Simulation summary

Formula & Case & Method & Remark & Result \\
\hline
gaseous HfCl3(NSi2H6) & name: trichloro(disilylamido)hafnium & binary-encounter-Bethe (BEB) theory on Hartree-Fock orbitals with an ωB97M-V threshold & not checked against measurements; Hartree-Fock's electronic state may differ from DFT's & peak electron-impact TICS 21.6 Å²; E(σ$_{max}$) for electron-impact ionization 70 eV \\
gaseous In(O2CH)2 & name: bis(formato)indium & binary-encounter-Bethe (BEB) theory on Hartree-Fock orbitals with an ωB97M-V threshold & not checked against measurements & peak electron-impact TICS 12.1 Å²; E(σ$_{max}$) for electron-impact ionization 98 eV \\
gaseous InClBr2 & name: dibromochloroindium & binary-encounter-Bethe (BEB) theory on Hartree-Fock orbitals with an ωB97M-V threshold & not checked against measurements & peak electron-impact TICS 13.9 Å²; E(σ$_{max}$) for electron-impact ionization 68 eV \\
gaseous Sc(OH) & name: hydroxoscandium & binary-encounter-Bethe (BEB) theory on Hartree-Fock orbitals with an ωB97M-V threshold & not checked against measurements; its ionization threshold is unsure; Hartree-Fock's electronic state may differ from DFT's; spin-contaminated & peak electron-impact TICS 7.21 Å²; E(σ$_{max}$) for electron-impact ionization 52 eV \\
gaseous Cu(OiPr) & name: isopropoxocopper & binary-encounter-Bethe (BEB) theory on Hartree-Fock orbitals with an ωB97M-V threshold & not checked against measurements; Hartree-Fock's electronic state may differ from DFT's & peak electron-impact TICS 12.8 Å²; E(σ$_{max}$) for electron-impact ionization 93 eV \\
gaseous SiH3Br & name: bromosilane & binary-encounter-Bethe (BEB) theory on Hartree-Fock orbitals with an ωB97M-V threshold & not checked against measurements & peak electron-impact TICS 8.43 Å²; E(σ$_{max}$) for electron-impact ionization 61 eV \\
gaseous Ru(iPrCp) & name: (isopropylcyclopentadienyl)ruthenium & binary-encounter-Bethe (BEB) theory on Hartree-Fock orbitals with an ωB97M-V threshold & not checked against measurements; Hartree-Fock's electronic state may differ from DFT's & peak electron-impact TICS 25.7 Å²; E(σ$_{max}$) for electron-impact ionization 72 eV \\
gaseous SiH(NCO) & name: hydrido(isocyanato)silicon & binary-encounter-Bethe (BEB) theory on Hartree-Fock orbitals with an ωB97M-V threshold & not checked against measurements & peak electron-impact TICS 7.68 Å²; E(σ$_{max}$) for electron-impact ionization 75 eV \\
gaseous Hthd & name: 2,2,6,6-tetramethyl-3,5-heptanedione (enol) & binary-encounter-Bethe (BEB) theory on Hartree-Fock orbitals with an ωB97M-V threshold & - & peak electron-impact TICS 28.5 Å² \\
gaseous RhI(CO)2 & name: dicarbonyliodorhodium & binary-encounter-Bethe (BEB) theory on Hartree-Fock orbitals with an ωB97M-V threshold & not checked against measurements; Hartree-Fock's electronic state may differ from DFT's & peak electron-impact TICS 14.8 Å²; E(σ$_{max}$) for electron-impact ionization 75 eV \\
gaseous TeOF4 & name: tetrafluorooxotellurium & binary-encounter-Bethe (BEB) theory on Hartree-Fock orbitals with an ωB97M-V threshold & not checked against measurements & peak electron-impact TICS 8.03 Å²; E(σ$_{max}$) for electron-impact ionization 115 eV \\
gaseous MoH(CO)2 & name: dicarbonylhydridomolybdenum & binary-encounter-Bethe (BEB) theory on Hartree-Fock orbitals with an ωB97M-V threshold & not checked against measurements; Hartree-Fock's electronic state may differ from DFT's & peak electron-impact TICS 11.6 Å²; E(σ$_{max}$) for electron-impact ionization 79 eV \\
gaseous SnH2(py) & name: dihydrido(pyridine)tin & binary-encounter-Bethe (BEB) theory on Hartree-Fock orbitals with an ωB97M-V threshold & not checked against measurements & peak electron-impact TICS 17.2 Å²; E(σ$_{max}$) for electron-impact ionization 65 eV \\
gaseous Al(C5Me5)Me2 & name: dimethyl(pentamethylcyclopentadienyl)aluminium & binary-encounter-Bethe (BEB) theory on Hartree-Fock orbitals with an ωB97M-V threshold & not checked against measurements & peak electron-impact TICS 32.6 Å²; E(σ$_{max}$) for electron-impact ionization 72 eV \\
gaseous FeBr(CO)3 & name: bromotricarbonyliron & binary-encounter-Bethe (BEB) theory on Hartree-Fock orbitals with an ωB97M-V threshold & not checked against measurements; Hartree-Fock's electronic state may differ from DFT's; a ground state's spin is unsure & peak electron-impact TICS 13.7 Å²; E(σ$_{max}$) for electron-impact ionization 88 eV \\
gaseous MoCl4(NH2) & name: amidotetrachloromolybdenum & binary-encounter-Bethe (BEB) theory on Hartree-Fock orbitals with an ωB97M-V threshold & not checked against measurements; its ionization threshold is unsure; Hartree-Fock's electronic state may differ from DFT's & peak electron-impact TICS 18.5 Å²; E(σ$_{max}$) for electron-impact ionization 74 eV \\
gaseous Ga(allyl)3 & name: tris(allyl)gallium & binary-encounter-Bethe (BEB) theory on Hartree-Fock orbitals with an ωB97M-V threshold & not checked against measurements & peak electron-impact TICS 25.2 Å²; E(σ$_{max}$) for electron-impact ionization 73 eV \\
gaseous Sc(vinyl)Cl2 & name: dichloro(vinyl)scandium & binary-encounter-Bethe (BEB) theory on Hartree-Fock orbitals with an ωB97M-V threshold & not checked against measurements; Hartree-Fock's electronic state may differ from DFT's & peak electron-impact TICS 14.1 Å²; E(σ$_{max}$) for electron-impact ionization 71 eV \\
gaseous Si(tBu)F2 & name: (tert-butyl)difluorosilicon & binary-encounter-Bethe (BEB) theory on Hartree-Fock orbitals with an ωB97M-V threshold & not checked against measurements & peak electron-impact TICS 14.4 Å²; E(σ$_{max}$) for electron-impact ionization 83 eV \\
gaseous SiMeCl2 & name: dichloro(methyl)silicon & binary-encounter-Bethe (BEB) theory on Hartree-Fock orbitals with an ωB97M-V threshold & not checked against measurements & peak electron-impact TICS 12.0 Å²; E(σ$_{max}$) for electron-impact ionization 69 eV \\
gaseous Ni(dmap)2 & name: bis(1-dimethylamino-2-propoxo)nickel & binary-encounter-Bethe (BEB) theory on Hartree-Fock orbitals with an ωB97M-V threshold & not checked against measurements; Hartree-Fock's electronic state may differ from DFT's & peak electron-impact TICS 34.6 Å²; E(σ$_{max}$) for electron-impact ionization 88 eV \\
gaseous RuMeCl3 & name: trichloro(methyl)ruthenium & binary-encounter-Bethe (BEB) theory on Hartree-Fock orbitals with an ωB97M-V threshold & not checked against measurements; Hartree-Fock's electronic state may differ from DFT's; a ground state's spin is unsure & peak electron-impact TICS 16.6 Å²; E(σ$_{max}$) for electron-impact ionization 74 eV \\
gaseous MnS & name: manganese monosulfide & binary-encounter-Bethe (BEB) theory on Hartree-Fock orbitals with an ωB97M-V threshold & not checked against measurements; its ionization threshold is unsure; Hartree-Fock's electronic state may differ from DFT's & peak electron-impact TICS 8.36 Å²; E(σ$_{max}$) for electron-impact ionization 54 eV \\
gaseous HfCpCl2 & name: dichloro(cyclopentadienyl)hafnium & binary-encounter-Bethe (BEB) theory on Hartree-Fock orbitals with an ωB97M-V threshold & not checked against measurements; Hartree-Fock's electronic state may differ from DFT's & peak electron-impact TICS 20.6 Å²; E(σ$_{max}$) for electron-impact ionization 71 eV \\